Simulation summary

## an In dangling bond (backed by two As and two O) with added H near the interface of Al2O3 on In-terminated InAs(001), 1.0 Å into the InAs from interface 1, the upper cation-terminated (001) face of InAs against Al2O3
hybrid DFT (HSE06) results
remark: one site in one model; shallow levels aren't counted; a lower structure may be missing; a form with H as a separate proton is probably lower
charge state stable throughout the band gap of InAs: 0.00 e